DFT results

Compound, Theory, Remark, 0 K thermochemical limit for the reaction [eV]
gas-phase ion-pair process e⁻ + PH2(NCO) → PH2⁺ + NCO⁻ + e⁻, ωB97M-V//ωB97X-D3(BJ), not checked against measurements, 9.79
gas-phase ion-pair formation e⁻ + InMe2(NCO) → InMe2⁺ + NCO⁻ + e⁻, B2GP-PLYP-D3(BJ)//ωB97X-D3(BJ), not checked against measurements, 6.49